compound	space group	case	functional	result
Ga6SeTe5	Cm, #8	ultrathin sheet, 2 ML	HSE06+D3	mean distance to the nearest neighbour 2.532 Å; height between the outermost atoms 12.85 Å; mean spacing of the layers 7.605 Å
Sc2NbSi2	P4/mbm	(101) surface, 13.0 Å film	r2SCAN	mean distance to the nearest neighbour 2.602 Å; distance between the film's outermost nuclei 12.28 Å; shortest distance between two atoms 2.403 Å
Mo2SeTe3	P2/m, #10	ultrathin sheet, 4 ML	r²SCAN+rVV10	mean distance to the nearest neighbour 2.626 Å; height between the outermost atoms 24.84 Å; mean spacing of the layers 7.042 Å
Hf3C2	R-3m	(11-20) surface, 9.8 Å film	r2SCAN	mean distance to the nearest neighbour 2.191 Å; distance between the film's outermost nuclei 8.021 Å; shortest distance between two atoms 2.096 Å
(10-10)-oriented Fe6Ge2P surface	P-62m, #189	21.8 Å thick	r2SCAN	mean distance to the nearest neighbour 2.340 Å; distance between the film's outermost nuclei 20.83 Å; shortest distance between two atoms 2.206 Å
(110)-oriented Cr2Mn3V surface	P4/mmm, #123	9.9 Å thick	r2SCAN	mean distance to the nearest neighbour 2.358 Å; distance between the film's outermost nuclei 8.213 Å; shortest distance between two atoms 2.245 Å
epsilon-indium monoselenide	P-6m2, #187	ultrathin sheet, thickness 1 layer	r²SCAN+D3(BJ)	mean distance to the nearest neighbour 2.645 Å; height between the outermost atoms 5.335 Å; lattice constant a 4.016 Å
(10-10)-oriented Mg2Pd3Sb surface	P-3m1, #164	11.7 Å thick	r2SCAN	mean distance to the nearest neighbour 2.688 Å; distance between the film's outermost nuclei 10.59 Å; shortest distance between two atoms 2.520 Å